Ge(111) with a full layer of H, one on each top Ge atom, etch step (*Ge)SiBr3 + H(g) → *Ge• + SiHBr3(g) (H• breaking the last Si-Ge back bond, from the Si side), A = 1.25 nm² per surface cell; HSE06-D3(BJ)//r²SCAN+rVV10 with a ωB97M-V cluster correction (remark: r2SCAN+rVV10 missed its lab check on barriers; no saddle was found; semilocal DFT tends to lower or remove radicals' barriers); maximum energy climb along the path through desorption, from any state to a later one: 0.52 eV
SiMe2Cl2 adsorbed on bare monoclinic ZrO2(-111), intact molecule, surface coverage 0.75 nm^-2; rev-vdW-DF2//r²SCAN+rVV10 (remark: not checked against measurements; at best metastable, as a reacted form is lower in r2SCAN+rVV10); adsorption energy, negative when adsorption is favourable: -0.68 eV
amorphous indium gallium zinc oxide with an atomic ratio of In:Ga:Zn = 5:1:6, O atom (bonded to 2 In and 2 Zn; 3.41 Å from the defect) at an O vacancy (charge 0; the missing O was bonded to 2 In and 2 Zn; nearest metals In at 1.6 Å, In at 1.9 Å, Zn at 2.3 Å, Zn at 2.7 Å and Zn at 2.9 Å); r2SCAN (remark: not checked against measurements; a learned potential made the glass; with the core hole its sign may differ); initial-state O 1s core-level shift (CLS) from the mean O binding energy in the defect-free film: -0.09 eV; O 1s binding energy shift without final-state effects, relative to the same atom in the absence of the defect: -0.05 eV
the reaction chd* → cyclo[CH2CHCHCHCHCH]* + H* on Ir(100), chd: 1,3-cyclohexadiene; r²SCAN+rVV10//rev-vdW-DF2 (remark: the same calculation in rev-vdW-DF2 missed its lab check); forward barrier E_a,fwd, referenced to the adsorbed reactant: 0.04 eV; apparent activation energy relative to the gas-phase reactant: -3.36 eV